Simulation summary

SnScF5 (Immm, orthorhombic) by PBEsol -> atomic volume 17 Å3/atom
Rh2RuHf3 (P4/mmm, tetragonal), under 4 GPa by r2SCAN -> density of electronic states g(E) within roughly 0.2 eV on either side of the Fermi level 0.673 states/eV per atom
Si3Ge6C (R3m, rhombohedral) by PBEsol -> density ρ 4.482 g/cm^3, average nearest-neighbor distance ⟨dNN⟩ 2.269 Å, lattice constant a 3.816 Å, lattice constant c 46.89 Å, average distance from the Si site to its first coordination shell 2.311 Å
Al7Cu6Pd (P2/m, monoclinic) by r2SCAN -> formation enthalpy -0.3 eV/atom
Co7Mn (Fm-3m, cubic), under 6 GPa by PBEsol -> net spin moment 1.4 μ_B/atom
VW2Si6 (Immm), at 16 GPa by rev-vdW-DF2 -> atomic volume 13 Å3/atom
Al2Ga2NP3 (Cm, monoclinic) by HSE06 -> computed minimum direct band gap 1.180 eV, mh* (harmonic average over directions) 0.285 mₑ
Ge5STe4 (R-3m) by mTASK (remark: doubtful: the gap is so narrow that the bands may be crossed or inverted) -> computed VBM–CBM gap 0.1 eV